Calculated properties

[a mean-field microkinetic model on rev-vdW-DF2 (worse than guessing on published processes)] thermal atomic layer deposition of Rh on Rh(100) using [RhCl(CO)2]2 and NH3, doses: 10 Pa for 2 s then 100 Pa for 10 s, with 5 s purges (remark: this model missed its lab check; depends on steps whose barriers are unknown; the model has no sink for the precursor's carbon, so any that stays limits growth; saturation is unsure, as dense layers rebuild the surface; no growth of Rh; that may be false, as this functional puts deposition too far uphill): net growth per cycle of rhodium at a deposition temperature of 100 °C = 0.00 atoms/nm²